DFT results

Compound; Symmetry; System; observed; Functional; Remark; Result
δ′-Ti2N; I41/amd; -2% biaxial strain in the (100) plane; -; DFT-PBEsol; -; frequency of the lowest Γ-point optical mode (negative values denote imaginary frequencies) 225.4 cm^-1
CuGe2RuSr; I-4m2, no. 119; -; -; DFT-PBEsol; -; formation energy -0.37 eV atom⁻¹
BiInO2S; P4mm; on the lattice of BiGaO2S; -; DFT-HSE06; -; calculated energy band gap 2.68 eV
O4Si3; P21/c, no. 14; -; -; rVV10; without LO-TO splitting; top zone-centre optical mode 852 cm^-1
Mg2SiTe4; I-42m, no. 121; -; -; SevenNet-0 (machine-learned potential); doubtful: it relaxed to a cell whose proportions differ from the given one's by over 8%; bulk modulus B0 24 GPa
ordered ZnGe0.5Si0.5N2; I-42m, no. 121; -1% uniaxial strain along [001]; -; PBEsol on HSE06 bands + SOC; -; "electron mobility (directional average, 300 K) 784.8 cm²/(V s); electron mobility along the stress direction at 300 K 621.4 cm²/(V s); average electron mobility perpendicular to the stress at 300 K 866.5 cm²/(V s); 300 K hole mobility μp, avg. over crystal directions 30.13 cm²/(V s); longitudinal hole mobility μh (along the stress, T = 300 K) 3.504 cm²/(V s); μp (⊥ stress, avg., 300 K) 43.44 cm²/(V s)"
AuCuMg6Zn4; Imm2, no. 44; -; -; SevenNet-0 (machine-learned potential); -; formation energy -0.16 eV atom⁻¹
As2BaNi2; P-3m1, no. 164; -; -; PET-OMat-S (machine-learned potential); -; formation energy -0.52 eV atom⁻¹
AlInO3; R3c, no. 161; -; -; PET-OMat-S (machine-learned potential); -; "G_VRH 90.88 GPa; Hill-averaged Young's modulus 230.9 GPa; second-order elastic constant C11 345.9 GPa; second-order elastic constant C12 143.9 GPa; second-order elastic constant C13 86.49 GPa; second-order elastic constant C33 232.5 GPa"
B2GaN2P; I-4m2, no. 119; -1% biaxial strain in the (110) plane; -; SCAN; -; "strain energy Es 2.989 meV per atom; mean in-plane stress (negative in compression) -4.771 GPa"
AsCa2Sb2; Immm, no. 71; -; -; DFT-HSE06; -; formation energy -0.81 eV atom⁻¹
CoNiP; P4/nmm, no. 129; -; -; r2SCAN+rVV10; -; near-Fermi-level density of states (DOS, window half-width ≈ 0.2 eV) 0.235 states/eV per atom
Ag2BGaSSe3; P1, no. 1; +1% biaxial strain in the (001) plane; -; DD-RSH-CAM; -; calculated minimum direct band gap 2.482 eV
In2O3; C2/m, no. 12; +1.5% uniaxial strain along [100]; In2O3 (Ia-3): optical gap 3.75 eV (undoped); r2SCAN+D4; -; calculated energy band gap 1.19 eV
LuRhF6; R-3; -; -; DFT-PBEsol; -; formation energy -2.73 eV atom⁻¹
FeNbTi; Imma, no. 74; -; -; HISS; -; atomic volume 15.1 Å³/atom